{"compound": "non-crystalline Ga-Zn oxide of metal composition Ga:Zn = 1:5", "system": "O atom (neighbours Zn at 1.94 Å (which has 4 O), Zn at 1.96 Å (4 O), Zn at 1.97 Å (4 O), Zn at 1.99 Å (4 O)), undefected host, quenched structure no. 7, broadening width 1 eV, energies corrected to reproduce the experimental peak in ZnO", "method": "r²SCAN with half a core hole", "remark": "not checked against measurements; a learned potential made the glass", "O K-edge absorption intensity at the top of peak 1 of 3 (as a cross section) [Mb]": 1.43, "O K-edge absorption cross section at the 2nd of 3 peaks [Mb]": 0.96, "O K-edge NEXAFS cross section at the 3rd of 3 maxima [Mb]": 0.64}